## low-density amorphous structure of InGaZnO<sub>4</sub> at 5.53 grams per cubic centimetre, O atom (bonded to 2 In and 1 Ga; 3.28 Å from the defect) at an O vacancy (charge 0; the missing O was bonded to 1 In, 1 Ga and 1 Zn; nearest metals Ga at 1.5 Å, Zn at 1.7 Å, In at 2.1 Å, Ga at 2.8 Å and Ga at 3.3 Å)
LAK on r2SCAN geometries results
remark: such values missed their lab check; a learned potential made the glass
electric quadrupole coupling constant C_Q of the O-17 nucleus: 4.20 MHz